[r²SCAN] bixbyite In2O3 [Ia-3], S migration by the vacancy mechanism, path: the lowest for long-range travel, on O's site, paired with a vacancy of O, charge +2 (remark: a rival form or path lies close; not checked against measurements): pressure derivative of the migration barrier, dE_m/dP = 8.4 Å3, minimum ∂Em/∂ε_biax over orientations, (001) plane, tensile strain positive = -136 meV/%, strain derivative of the migration barrier for biaxial strain in the (001) plane (tensile positive), maximum over orientations = -45 meV/%, min. dE_m/dε over orientations (uniaxial stress ∥ [110], tensile ε > 0) = -113 meV/%, upper limit over orientations of the slope of hopping barrier versus tensile strain, uniaxial loading along [110] = 42 meV/%
[r²SCAN] InGaZnO4 in a low-density amorphous state at 5.53 g/cm³, In atom (bonded to 5 O and 1 H; to 6 O without the defect; 1.95 Å from the defect) at an O vacancy holding one H (charge +1; as H on metal; the missing O was bonded to 2 In and 1 Ga; nearest metals In at 2.1 Å, In at 2.2 Å, Ga at 2.9 Å, Zn at 3.8 Å and Zn at 4.1 Å) (remark: such values missed their lab check, which had only other elements; a learned potential made the glass): ¹¹⁵In quadrupolar coupling constant C_Q = 242 MHz, EFG asymmetry parameter η = 0.72
[r2SCAN+rVV10//rev-vdW-DF2] CNH adsorbed on Ni/Si-terminated NiSi(010) (axes b < a < c) (remark: the same calculation in rev-vdW-DF2 missed its lab check): ΔEf (vs. CH4(g), NH3(g), H2(g)) = 1.85 eV
[transition-state theory on r2SCAN+rVV10] clean (100) surface of TiN, reaction Ru(EtCp)(dmpd) → Ru(EtCp)* + dmpd* (Ru(EtCp)(dmpd) = (2,4-dimethylpentadienyl)(ethylcyclopentadienyl)ruthenium) at a full inhibitor layer of bis(dimethylamino)dimethylsilane (bound by SiMe2(NMe2)2 → SiC4H12N* + C2H6N*; 1.1 per nm²), less one molecule per cell,, 1.78 nm² surface unit cell, gas-phase pressure of 10 Pa (remark: not checked against measurements; from a constrained structure, not a true saddle; its electronic state is in doubt; with estimated vibrations): log10 of the net turnover frequency in s⁻¹ at 150 °C, neglecting competing reactions = -16.6, log10 of the net turnover frequency in s⁻¹ at 250 °C, neglecting competing reactions = -13.7, log10 of the net turnover frequency in s⁻¹ at 350 °C, neglecting competing reactions = -11.8
[CCSD(T)//ωB97X-D3(BJ)] gas-phase reaction WF6 + SiH3NHSiH3 → W(N(SiH3)2)F5 + HF, second reactant: a molecular model of an imide bridge; surface modeled: silicon nitride (remark: not checked against measurements; its basis overbinds saddles with such heavy atoms, so the barrier is probably too low): Δ‡H at 298 K (singlet PES, referenced to separated reactants) = 97.9 kJ/mol
[ωB97M-V/SMD//B3LYP-D4] Si–O bond-breaking step in the wet etching of SiO2 (modeled by the Si(OH)2F-OSi(OH)3 cluster) by aqueous HF with H3PO4, associative mechanism, 3 additional explicit waters, preformed etchant complex at 1 mol/L (remark: this method missed its lab check): ΔE‡_elec(gas) contribution to ΔG‡ (25 °C) = -61.5 kJ/mol, continuum solvation correction ΔΔG_solv to the free-energy barrier at 25 °C = 24.6 kJ/mol, ZPE part of the Gibbs barrier (25 °C) = 15.2 kJ/mol, ΔH_therm contribution to ΔG‡(25 °C) = -9.6 kJ/mol, entropic component of the activation free energy (−TΔS, 25 °C) = 78.8 kJ/mol
[r2SCAN-D4/SMD//B3LYP-D4 with 12 explicit outer waters] ligand exchange [HfF(H2O)7]³⁺ + F⁻ → [HfF2(H2O)6]²⁺ + H2O in water (remark: the same calculation in ωB97M-V/SMD missed its lab check; the method's mean absolute error on like measurements is 1.9 log units): decadic logarithm of the complexation constant at 25 °C = 4.7
[CCSD(T)//ωB97X-D3(BJ)] gas-phase dissociative ionization e⁻ + SiH2(OiPr) → SiH(OiPr)⁺ + H + 2 e⁻ (remark: not checked against measurements): 0 K thermochemical threshold energy = 10.53 eV
[r2SCAN-D4/SMD//B3LYP-D4 with no outer waters] the aqueous conversion of [Sc(H2PO4)(H2O)5]²⁺ (octahedral, singlet, ligand bound by 1 phosphoryl O, protonated at phosphoryl O ×2) to [Sc(H2PO4)(H2O)6]²⁺ (capped trigonal prismatic, singlet, ligand bound by 1 phosphoryl O, protonated at phosphoryl O ×2), balanced by liquid water; ligand, in any protonation state: phosphate (remark: not checked against measurements): standard Gibbs energy change (ΔG°, 25 °C) = 5.2 kJ/mol
[PBEsol ΔSCF on r2SCAN+rVV10 geometries] Si(100)-(2×1):H with H–Si–Si–H dimers, C atom (in CHF2; bonded to H and 2 F, and to Si of the surface) of reacted CF2 (turned into CHF2 (with H from the slab, on Si)), coverage = 0.85/nm2 (remark: not checked against measurements; other products may be lower): C 1s core-level shift with respect to C bound to 2 F atoms in gaseous CF2 = -5.16 eV
[PBEsol] quartz (SiO2) [P3221], Cu at an interstitial site, most stable configuration on the diffusion path (remark: not checked against measurements): relaxation volume (charge state +1, electron reservoir at the VBM) = 6.9 Å3, relaxation volume at charge +1, Fermi level at the bottom of the conduction band = 19.4 Å3
[ωB97M-V/SMD//B3LYP-D4] Si-C bond breaking by aqueous F⁻ etchant on SiC or SiCO (both represented by the Si(OH)F2-CH2SiH3 cluster), explicit solvation by 3 further H2O, 1 mol dm⁻³ etchant, by an associative mechanism (remark: this method missed its lab check): electronic complexation energy (reactant complex minus separated reactants) = -53.1 kJ/mol, electronic energy of TS1 (Si–F bond formation) relative to the isolated reactants = -42.4 kJ/mol, ΔEel(separated reactants → intermediate adduct) = -72.6 kJ/mol, electronic energy of the second transition state relative to the separated reactants (Si-O forms, Si-C breaks and H transfer) = 69.3 kJ/mol, electronic energy ΔE of the product complex referenced to the free reactants = -159.4 kJ/mol